ZrMoSi in #62, (101) face
functional: r2SCAN
surface energy: 2.35 J/m2